At the r2SCAN level, Sr2AlSi2 [C2/m] shows an imaginary dielectric function ε_2 (interband only) at 3 eV of 12 and an imaginary dielectric function ε_2 (interband only) at 5 eV of 6.8.

At the r2SCAN level, TiTaRh2 [P4/mmm] shows an imaginary dielectric function ε_2 (interband only) at 3 eV of 21 and an imaginary dielectric function ε_2 (interband only) at 5 eV of 16.

At the r2SCAN level, Ti2Co2Ir2ZnIn [P-4m2] shows an imaginary dielectric function ε_2 (interband only) at 3 eV of 25 and an imaginary dielectric function ε_2 (interband only) at 5 eV of 9.6.

According to r2SCAN, the Y-Mg-Cu compound Y₂MgCu [Cmcm, #63] has an imaginary dielectric function ε_2 (interband only) at 0.5 eV of 73, an imaginary dielectric function ε_2 (interband only) at 0.75 eV of 48, an imaginary dielectric function ε_2 (interband only) at 1 eV of 34, an imaginary dielectric function ε_2 (interband only) at 1.25 eV of 20, an imaginary dielectric function ε_2 (interband only) at 1.5 eV of 17 and an imaginary dielectric function ε_2 (interband only) at 2 eV of 15.

According to r2SCAN, the Ba-Pd-Pt compound Ba₂Pd₂Pt [Immm, #71] has an imaginary dielectric function ε_2 (interband only) at 3 eV of 12 and an imaginary dielectric function ε_2 (interband only) at 5 eV of 5.7.

According to r2SCAN, the Hf-Rh-Ag compound HfRh₂Ag [P4/mmm, #123] has an imaginary dielectric function ε_2 (interband only) at 0.5 eV of 28, an imaginary dielectric function ε_2 (interband only) at 0.75 eV of 28, an imaginary dielectric function ε_2 (interband only) at 1 eV of 25, an imaginary dielectric function ε_2 (interband only) at 1.25 eV of 12, an imaginary dielectric function ε_2 (interband only) at 1.5 eV of 11 and an imaginary dielectric function ε_2 (interband only) at 2 eV of 24.

At the r2SCAN level, LaTc2C2 [Fddd] shows an imaginary dielectric function ε_2 (interband only) at 3 eV of 16 and an imaginary dielectric function ε_2 (interband only) at 5 eV of 9.6.

At the r2SCAN level, the Ti-Cu-Zn compound TiCuZn [P4/nmm, #129] shows an imaginary dielectric function ε_2 (interband only) at 0.5 eV of 37, an imaginary dielectric function ε_2 (interband only) at 0.75 eV of 55, an imaginary dielectric function ε_2 (interband only) at 1 eV of 31, an imaginary dielectric function ε_2 (interband only) at 1.25 eV of 27, an imaginary dielectric function ε_2 (interband only) at 1.5 eV of 34 and an imaginary dielectric function ε_2 (interband only) at 2 eV of 31.

At the r2SCAN level, the magnesium gallium arsenide Mg₂GaAs [Cm, #8] shows an imaginary dielectric function ε_2 (interband only) at 3 eV of 16 and an imaginary dielectric function ε_2 (interband only) at 5 eV of 9.7.

According to r2SCAN, the Fe-Pd-Cu compound Fe₂Pd₃Cu [P4/mmm, #123] has an imaginary dielectric function ε_2 (interband only) at 0.5 eV of 36, an imaginary dielectric function ε_2 (interband only) at 0.75 eV of 28, an imaginary dielectric function ε_2 (interband only) at 1 eV of 26, an imaginary dielectric function ε_2 (interband only) at 1.25 eV of 25, an imaginary dielectric function ε_2 (interband only) at 1.5 eV of 24 and an imaginary dielectric function ε_2 (interband only) at 2 eV of 24.

According to r2SCAN, CoPt6Zn [P4/mmm] has an imaginary dielectric function ε_2 (interband only) at 0.5 eV of 43, an imaginary dielectric function ε_2 (interband only) at 0.75 eV of 54, an imaginary dielectric function ε_2 (interband only) at 1 eV of 60, an imaginary dielectric function ε_2 (interband only) at 1.25 eV of 44, an imaginary dielectric function ε_2 (interband only) at 1.5 eV of 43 and an imaginary dielectric function ε_2 (interband only) at 2 eV of 27.

At the r2SCAN level, the barium magnesium aluminum germanide BaMgAlGe₂ [I4̄m2, #119] shows an imaginary dielectric function ε_2 (interband only) at 0.5 eV of 17, an imaginary dielectric function ε_2 (interband only) at 0.75 eV of 13, an imaginary dielectric function ε_2 (interband only) at 1 eV of 10, an imaginary dielectric function ε_2 (interband only) at 1.25 eV of 11, an imaginary dielectric function ε_2 (interband only) at 1.5 eV of 13 and an imaginary dielectric function ε_2 (interband only) at 2 eV of 16.

At the r2SCAN+rVV10 level, La2SiAs [Cmcm] shows an imaginary dielectric function ε_2 (interband only) at 3 eV of 12 and an imaginary dielectric function ε_2 (interband only) at 5 eV of 6.9.

At the r2SCAN+rVV10 level, the yttrium bismuth phosphide Y₅Bi₄P [I4/m, #87] shows an imaginary dielectric function ε_2 (interband only) at 3 eV of 12 and an imaginary dielectric function ε_2 (interband only) at 5 eV of 9.9.

At the r2SCAN level, Rh6PtCu [C2/m] shows an imaginary dielectric function ε_2 (interband only) at 0.5 eV of 295, an imaginary dielectric function ε_2 (interband only) at 0.75 eV of 200, an imaginary dielectric function ε_2 (interband only) at 1 eV of 118, an imaginary dielectric function ε_2 (interband only) at 1.25 eV of 72, an imaginary dielectric function ε_2 (interband only) at 1.5 eV of 49 and an imaginary dielectric function ε_2 (interband only) at 2 eV of 29.

According to r2SCAN, the Hf-Mo-Ga compound Hf₂MoGa [P4/mmm, #123] has an imaginary dielectric function ε_2 (interband only) at 3 eV of 21 and an imaginary dielectric function ε_2 (interband only) at 5 eV of 10.

According to r2SCAN, NbFeIrPt [I-4m2] has an imaginary dielectric function ε_2 (interband only) at 3 eV of 26 and an imaginary dielectric function ε_2 (interband only) at 5 eV of 9.6.

At the r2SCAN level, Ba2Au4Zn3Bi [P-4m2] shows an imaginary dielectric function ε_2 (interband only) at 0.5 eV of 94, an imaginary dielectric function ε_2 (interband only) at 0.75 eV of 53, an imaginary dielectric function ε_2 (interband only) at 1 eV of 41, an imaginary dielectric function ε_2 (interband only) at 1.25 eV of 34, an imaginary dielectric function ε_2 (interband only) at 1.5 eV of 27 and an imaginary dielectric function ε_2 (interband only) at 2 eV of 16.

At the r2SCAN level, the Ba-Pd-Bi compound Ba₂Pd₆Bi [C2/m, #12] shows an imaginary dielectric function ε_2 (interband only) at 0.5 eV of 45, an imaginary dielectric function ε_2 (interband only) at 0.75 eV of 28, an imaginary dielectric function ε_2 (interband only) at 1 eV of 22, an imaginary dielectric function ε_2 (interband only) at 1.25 eV of 21, an imaginary dielectric function ε_2 (interband only) at 1.5 eV of 17 and an imaginary dielectric function ε_2 (interband only) at 2 eV of 13.

At the r2SCAN level, the yttrium silver germanide YAg₆Ge₂ [P4/mmm, #123] shows an imaginary dielectric function ε_2 (interband only) at 3 eV of 8.5 and an imaginary dielectric function ε_2 (interband only) at 5 eV of 5.5.

At the r2SCAN level, the Hf-Pt-Al compound HfPtAl [P6̄2c, #190] shows an imaginary dielectric function ε_2 (interband only) at 3 eV of 13 and an imaginary dielectric function ε_2 (interband only) at 5 eV of 10.

According to r2SCAN, GdMnSi [P4/nmm] has an imaginary dielectric function ε_2 (interband only) at 0.5 eV of 21, an imaginary dielectric function ε_2 (interband only) at 0.75 eV of 24, an imaginary dielectric function ε_2 (interband only) at 1 eV of 22, an imaginary dielectric function ε_2 (interband only) at 1.25 eV of 23, an imaginary dielectric function ε_2 (interband only) at 1.5 eV of 21 and an imaginary dielectric function ε_2 (interband only) at 2 eV of 17.

At the r2SCAN+rVV10 level, La₄Sb₃N₂ [C2/m, #12] shows an imaginary dielectric function ε_2 (interband only) at 3 eV of 8.0 and an imaginary dielectric function ε_2 (interband only) at 5 eV of 8.1.

At the r2SCAN level, the Cu-Au-Ga compound Cu₅AuGa₂ [I4/mmm, #139] shows an imaginary dielectric function ε_2 (interband only) at 0.5 eV of 51, an imaginary dielectric function ε_2 (interband only) at 0.75 eV of 23, an imaginary dielectric function ε_2 (interband only) at 1 eV of 8.8, an imaginary dielectric function ε_2 (interband only) at 1.25 eV of 6.1, an imaginary dielectric function ε_2 (interband only) at 1.5 eV of 7.5 and an imaginary dielectric function ε_2 (interband only) at 2 eV of 13.